Compound  System  Theory  Remark  Result
step in which adsorbed CH3 and adsorbed O react to give adsorbed CH2 and adsorbed OH on Rh(100)  -  r²SCAN+rVV10//rev-vdW-DF2  the same calculation in rev-vdW-DF2 missed its lab check  activation barrier from the separately adsorbed reactants 1.05 eV
surface step N2H4* + Br* → NH2NH* + HBr* on an Mo(321) slab carrying 6.3 preadsorbed Br atoms per nm²  1.11 nm² of surface per periodic cell  rev-vdW-DF2  this method missed its lab check on clean surfaces' barriers; the layer rearranges into a higher form than its reference, and a lower one may exist  activation barrier from the separately adsorbed reactants 1.80 eV; reverse activation barrier from the separately adsorbed products 0.60 eV